When SrTa2O3(BO3)2 [R32] is calculated with r2SCAN with spin-orbit coupling, the single-axis share of the spin texture at the conduction band minimum in r²SCAN is 50 %, the overall single-axis fraction of the CBM spin texture (r2SCAN) is 50 % and the valence-band-edge valley splitting calculated with r²SCAN is 0.000 meV.